formula; case; method; remark; result
CH₂C(CH)O* → CH₂C(C)O* + H* on Rh(111); -; optB88-vdW//rev-vdW-DF2; not checked against measurements; ΔE of reaction with adsorbates at infinite separation -0.02 eV
amorphous Al2O3 with 7.2 OH per nm²; "reaction BuCCH → C6H9* + H* (by C-H scission; BuCCH = 1-hexyne), 1.11 nm² cell"; r2SCAN+rVV10; "not checked against measurements; one patch of a glass that a learned potential made; the slab has a lower form"; ΔE_r for forming the adsorbed products from the non-interacting reactants -0.22 eV
surface reaction cyclo[C(CHC)CCCHCHCH](a) → CCHCHCHC(C)CHC(a) on the Ru(101̄1) facet; -; r2SCAN+rVV10//rev-vdW-DF2; not checked against measurements; ΔE of reaction with adsorbates at infinite separation -0.47 eV
amorphous HfO₂ with 6.7 OH/nm²; "reaction [C2H5S]* + HfCp(NMe2)3 → NMe2* + [C2H5S]Hf(C5H5)(NMe2)2 (HfCp(NMe2)3 = (cyclopentadienyl)tris(dimethylamido)hafnium) at a full inhibitor layer of ethanethiol (bound by EtSH + OH* → C2H5S* + H2O; 3.3 per nm²), less one molecule per cell,, 1.19 nm² cell"; HSE06-D3(BJ)//r2SCAN+rVV10; "not checked against measurements; one patch of a glass that a learned potential made; the separated products may be too high"; net reaction energy with reactants and products at infinite separation 0.27 eV